DFT results

Q: What does r2SCAN meta-GGA give for W3Nb2 [I4/mmm]?
A: The elastic constant (C11) is 438 GPa, the elastic constant (C12) is 168 GPa, the elastic constant (C13) is 169 GPa, the elastic constant (C33) is 425 GPa, the elastic constant (C44) is 81.6 GPa and the elastic constant (C66) is 82.2 GPa.

Task: estimate the r2SCAN meta-GGA result for SnGa6Mg [Amm2].
Answer: field gradient Vzz (Mg) 0.12 ×10²¹ V/m², field gradient's asymmetry (Mg) 0.45, quadrupole coupling size (Mg) 0.588 MHz, highest NQR line (Mg) 0.170 MHz, field gradient Vzz (Sn) -7.02 ×10²¹ V/m² and field gradient's asymmetry (Sn) 0.33

Q: What does r2SCAN meta-GGA give for BiZr3 [P4/mmm]?
A: The resistivity times mean free path along worst axis is 13.7 ×10⁻¹⁶ Ω m².

Task: estimate the r2SCAN meta-GGA result for Zr4CO [P2/m].
Answer: field gradient Vzz (C) 0.26 ×10²¹ V/m², field gradient's asymmetry (C) 0.52, field gradient Vzz (O) 1.30 ×10²¹ V/m², field gradient's asymmetry (O) 0.57, quadrupole coupling size (O) 0.804 MHz and highest NQR line (O) 0.228 MHz